When an O atom (in a molecule with no bond to the surface; bonded to H and C; donating an H bond to O) of intact adsorbed hexafluoroacetylacetone (enol) on amorphous SiO₂ surface with OH at an areal density of 4.1 nm⁻² (areal coverage of 0.69 per square nanometer) is calculated with HSE06 ΔSCF on r2SCAN+rVV10 geometries (remark: its lab check passed, but had no case like this; one small patch, and a learned potential made the glass; the surface is metastable, as it has a lower form), the core-level O 1s binding energy (from the vacuum level of the adsorbate-free surface, calibrated to one measured line) is 539.96 eV and the core-level O 1s binding-energy shift (relative to the substrate's own line) is 1.79 eV.
We ran rev-vdW-DF2//r2SCAN+rVV10 on bare Ni(111) following sulfur adsorption, 1.6 × 10¹⁴ cm⁻² S added (simulation cell with a 0.62 nm² cross-section parallel to the surface) (remark: its electronic state is in doubt; r2SCAN+rVV10 missed its lab check on level shifts) and found that its work function is 5.40 eV and its change in work function from the unmodified surface is 0.05 eV.
When the initial uptake of tricarbonyl(1,3-cyclohexadiene)ruthenium after the inhibitor butanal (100 Pa; a layer with a one-molecule gap in each cell wherever it stays) on bare Ru(0001) versus methylated amorphous SiO₂ (a model of SiOCH), with 2.8 Si-CH₃ and 1.4 OH per nm² (precursor supplied at 10 Pa) is calculated with transition-state theory on r2SCAN+rVV10 (no better than guessing on published processes) (remark: this method missed its lab check on sticking probabilities; first steps on ideal surfaces, not a film's selectivity; one patch of a glass that a learned potential made; the limits are for a further step that takes 1 s or no time; the slab may have a lower form; this approach missed its lab check on selectivity; uptake on Ru(0001) may be too high), the lower limit of log10 of the uptake rate on Ru(0001) over that on SiOCH (150 °C) is 10.6, the lower limit of log10 of the uptake rate on Ru(0001) over that on SiOCH (250 °C) is 8.3, the lower limit of log10 of the uptake rate on Ru(0001) over that on SiOCH (350 °C) is 6.8, the upper limit of log10 of the uptake rate on Ru(0001) over that on SiOCH (150 °C) is 11.6, the upper limit of log10 of the uptake rate on Ru(0001) over that on SiOCH (250 °C) is 10.3 and the upper limit of log10 of the uptake rate on Ru(0001) over that on SiOCH (350 °C) is 8.3.
When the Si-O bond-breaking step in wet etching of low-k SiCOH (modeled by the Si(CH₃)(OH)₂-OSiH₃ cluster) by aqueous H₂PO₄⁻ (plus 3 explicit H2O, etchant conc. 1 M, proceeding associatively) is calculated with PBE0-D3(BJ)/SMD//B3LYP-D4 (remark: this method missed its lab check), the Gibbs energy barrier at 25 °C (largest rise from the reactants or any minimum reached first) is 71.5 kJ/mol and the log10 of the Eyring rate per bond in s⁻¹ (25 °C, 1 mol/L of etchant) is 0.3.